Calculated properties

orthorhombic AgCuS2 (Pmmm) by DFT-r2SCAN => formation energy per atom -0.13 eV/atom
AgGa4Al (C2/c) by DFT-r2SCAN => electronic density of states at the Fermi level N(EF) 0.36 per eV per atom
orthorhombic C15H14F2N2O (P21212) by r2SCAN+rVV10 => formation energy per atom -0.24 eV/atom
monoclinic ordered PbSe0.2S0.8 (C2/m) by r2SCAN+rVV10 shifted to the HSE06 gap => calculated absorption onset relative to the band gap 0.15 eV, optical absorption edge at 10 μm⁻¹ (direct transitions only) 1.93 eV, direct absorption coefficient at 589 nm 14 per μm, ideal solar cell efficiency for a 0.5 μm thick absorber with direct absorption only 22.8 %
monoclinic C8H12Ag2N4O6S (C2/c) by r2SCAN+rVV10 => formation energy per atom -0.39 eV/atom
ScVO2Cl2 (Pmm2) by r2SCAN+U+rVV10 => formation energy per atom -2.68 eV/atom
YZr5 (Cm) by DFT-r2SCAN => ε2^inter(3 eV) 15, ε2^inter(5 eV) 7.0
monoclinic Ba2CdPuO6 (P21/c) by r2SCAN+U => Ba 5p orbital occupancy per atom 5.9, barium 5p band centre (filled states only, valence band top at zero) -11.40 eV, Cd 4d orbital occupancy per atom 9.9, cadmium 4d band centre (filled states only, valence band top at zero) -7.04 eV, Pu 6d orbital occupancy per atom 1.7, plutonium 6d band centre (filled states only, valence band top at zero) -3.53 eV
tetragonal MgNi5Ga2 (I4/mmm) by DFT-r2SCAN => L* value 79, colour parameter a* 0.00, CIE b* 7, CIE 1976 a,b chroma 7
BiTiSe2 (P2/c) by DFT-HSE06 => size of the largest magnetic moment inside any titanium atomic sphere 0.69 μB
monoclinic Rb2SbB3O8 (P21/c) by DFT-r2SCAN => shear modulus of elasticity 34.6 GPa, modulus of elasticity in tension 87.1 GPa, Poisson coefficient 0.26, ρ 4.01 g/cm³, bulk modulus B 54.6 GPa, universal elastic anisotropy index 1.9
rhombohedral SrNb2O3(PO4)2 (R-3m) by r2SCAN shifted to the HSE06 gap => optical absorption edge at 1 μm⁻¹ (direct transitions only) 3.80 eV, calculated absorption onset relative to the band gap 0.42 eV, optical absorption edge at 10 μm⁻¹ (direct transitions only) 4.31 eV, direct absorption coefficient at 589 nm 0.00 per μm, ideal solar cell efficiency for a 0.5 μm thick absorber with direct absorption only 0.5 %